First-principles data

DFT-r2SCAN gives an O atom (bonded to 1 Ga and 2 Zn; 2.98 Å from the defect) at interstitial H (charge -1; as a hydroxyl; nearest metals Zn at 2.3 Å, Zn at 2.5 Å, Ga at 2.6 Å, Zn at 2.6 Å and Ga at 2.7 Å) in amorphous InGaZnO4 (remark: not checked against measurements; a learned potential made the glass; metals trap two of the electrons, and in HSE06 such forms are almost never as stable as charge +1; without the cell's charged background, about 0.2 eV higher per unit of positive charge; with the core hole its sign may differ) an initial-state O 1s binding energy relative to the average for oxygen in the defect-free film of -0.63 eV and an initial-state O 1s core-level binding energy shift relative to the same atom in the defect-free structure of -0.59 eV.